Simulation summary

Calculations on a Sb$_\text{Se}$ center (site 6 of 8) in a sheet of HfPt$_4$S$_2$Se$_8$ (sublattice concentration 1/16) with r2SCAN (remark: doubtful: the cells may differ in a second way, such as a distortion that only some of them made, so their differences needn't come from the stated change) yield a substitutional energy of 0.65 eV.
Calculations on a Sb$_\text{S}$ center (site 2 of 3) in ordered ZrS$_{1.5}$Te$_{0.5}$ (space group C2/m) (sublattice concentration 1/18) with r²SCAN+rVV10 yield a substitutional energy of 3.04 eV.
Calculations on an Au$_\text{Pd}$ center (site 2 of 4) in Pd$_9$AgBi$_2$ (space group P4/mmm) (sublattice concentration 1/18) with MS-B86bl (remark: doubtful: it includes the strain energy of another functional's geometry) yield a substitutional energy of 0.23 eV.
Calculations on a Br$_\text{Se}$ center (site 1 of 4) in HfSeTe (space group P3m1) (sublattice concentration 1/16) with HSE06+D3(BJ) yield a substitutional energy of 0.25 eV.
With r²SCAN+SOC, we obtain for a Sb$_\text{Se}$ center (site 1 of 3) in a sheet of ordered HfS$_{0.5}$Se$_{1.5}$ (sublattice concentration 1/18) (remark: doubtful: it includes the strain energy of another functional's geometry) a substitutional energy of 3.01 eV.
With PBEsol, we obtain for an Au$_\text{Sn}$ center in Ti$_2$Sn (space group P6$_3$/mmc) (sublattice concentration 1/12) (remark: doubtful) a substitutional energy of 0.42 eV.
With PBEsol, we obtain for Na substituting for Zr (next to 8 In and 4 Zr) in Zr4AuIn3 (space group P4/mmm) (1 in 16) a substitutional energy of 1.22 eV.
With r2SCAN, we obtain for a Na$_\text{Ge}$ center in α-germanium telluride (space group R3m) (sublattice concentration 1/16) (remark: doubtful) a substitutional energy of -1.44 eV.
With r2SCAN, we obtain for a Na$_\text{Ca}$ center (site 2 of 3) in Ca$_2$MgAg$_3$ (space group P$\bar{3}$m1) (sublattice concentration 1/12) a substitutional energy of 0.83 eV.
With LDA, we obtain for a Cd$_\text{Ag}$ center in Sr$_4$PtAg (space group P4/mmm) (sublattice concentration 1/4) (remark: doubtful: it includes the strain energy of another functional's geometry) a substitutional energy of 0.13 eV.
With SevenNet-0 (machine-learned potential), we obtain for an Ir$_\text{Ni}$ center in rhombohedral nickel carbide (sublattice concentration 1/24) a substitutional energy of 0.49 eV.
With SOGGA, we obtain for a Pd$_\text{Ni}$ center in ZrNi$_4$In (space group F$\bar{4}$3m) (sublattice concentration 1/16) a substitutional energy of -0.07 eV.
With HSE06+D3(BJ), we obtain for a S$_\text{N}$ center (site 1 of 2) in CoN$_2$O$_2$I (space group Pnma) (sublattice concentration 1/16) (remark: doubtful: it includes the strain energy of another functional's geometry) a substitutional energy of -2.43 eV.
With r2SCAN, we obtain for a Zn$_\text{Al}$ center (site 2 of 3) in FeAl$_6$ (space group Cmcm) (sublattice concentration 1/24) a substitutional energy of -0.04 eV.
With r²SCAN+SOC, we obtain for a S$_\text{C}$ center (next to 6 V) in NbVC (space group P3m1) (sublattice concentration 1/12) a substitutional energy of 0.16 eV.
With r²SCAN+rVV10+SOC, we obtain for As substituting for Ge (site 1 of 2) in Ni2Ge (space group P-62m) (1 in 9) a substitutional energy of 0.00 eV.
With HSE06, we obtain for a Si$_\text{As}$ center in chalcopyrite zinc tin arsenide (sublattice concentration 1/16) (remark: doubtful: it includes the strain energy of another functional's geometry) a substitutional energy of 1.79 eV.
With r2SCAN, we obtain for a P$_\text{O}$ center in 2H-copper aluminum oxide (sublattice concentration 1/16) (remark: doubtful) a substitutional energy of 8.08 eV.
With HSE06, we obtain for a Se$_\text{Cl}$ center in Sr$_3$SiCl$_2$ (space group C2/m) (sublattice concentration 1/10) a substitutional energy of -0.02 eV.
Calculations on a Si$_\text{As}$ center (site 2 of 2) in Cs$_2$Mo$_3$As$_3$ (space group P$\bar{6}$m2) (sublattice concentration 1/12) with PBEsol yield a substitutional energy of 1.29 eV.
Calculations on La substituting for Sr in Sr2NiTaO6 (space group I4/m) (1 in 8) with PBEsol yield a substitutional energy of -2.18 eV.
With r2SCAN, we obtain for an In$_\text{Sn}$ center in La$_3$SnO$_3$ (space group C2/m) (sublattice concentration 1/4) (remark: doubtful) a substitutional energy of 0.50 eV.
Calculations on a vanadium dopant on a rhodium site in L12 TaRh$_3$ (space group Pm$\bar{3}$m) (sublattice concentration 1/24) with PBEsol yield a substitutional energy of 0.74 eV.
Calculations on a Nb$_\text{Ta}$ center in SrTa$_2$O$_6$ (strontium metatantalate) (space group P4/mmm) (sublattice concentration 1/8) with r2SCAN (remark: doubtful) yield a substitutional energy of 0.80 eV.
Calculations on Sb substituting for Sn (next to 3 Ge and 1 Sn) in Sn3Ge3Si2 (space group Pm) (1 in 12) with SG4 (remark: doubtful: it includes the strain energy of another functional's geometry) yield a substitutional energy of 0.50 eV.
With SG4, we obtain for Ag substituting for Mg in Ca2MgZn3 (space group P63/mmc) (1 in 6) (remark: doubtful: it includes the strain energy of another functional's geometry) a substitutional energy of -0.36 eV.
With rev-vdW-DF2, we obtain for a Te$_\text{Se}$ center (site 1 of 4) in GeBi$_4$Se$_7$ (space group P$\bar{3}$m1) (sublattice concentration 1/21) a substitutional energy of 0.56 eV.
With rev-vdW-DF2, we obtain for Mo substituting for Ti in TiNb2Cu (space group P4mm) (1 in 8) (remark: doubtful: it includes the strain energy of another functional's geometry) a substitutional energy of 0.35 eV.
Calculations on an Al$_\text{Ti}$ center (6-fold site) in Ti$_3$C$_2$Si (space group P6$_3$/mmc) (sublattice concentration 1/24) with LDA (remark: doubtful: it includes the strain energy of another functional's geometry) yield a substitutional energy of 3.04 eV.
With HSE06, we obtain for a C$_\text{O}$ center (site 5 of 7) in Ba$_2$Ti$_{13}$O$_{22}$ (space group Cmce) (sublattice concentration 1/44) a substitutional energy of 4.60 eV.
Calculations on a Pt$_\text{Rh}$ center in RhTaO$_4$ (space group P2/c) (sublattice concentration 1/4) with PBEsol yield a substitutional energy of 1.67 eV.
Calculations on As substituting for Ge (5-fold site) in LaRuGe3 (space group I4mm) (1 in 15) with r2SCAN yield a substitutional energy of -0.55 eV.